Calculated properties

LDA predicts that rhombohedral NbTaLiAgO6 [R3] (remark: doubtful) has a hole effective mass mh* harmonically averaged over directions of 1.851 m_e.
PBE predicts that orthorhombic GaB3SbAs3 [Ima2] (remark: doubtful: the gap is so narrow that the bands may be inverted) has a hole effective mass mh* harmonically averaged over directions of 0.192 m_e.
PBE+D3(BJ) predicts that orthorhombic AlB7N8 [Cmm2] has a hole effective mass mh* harmonically averaged over directions of 1.661 m_e.
vdW-DF-cx gives Ga2AlPAs2 [Cm] a hole effective mass mh* harmonically averaged over directions of 0.182 m_e.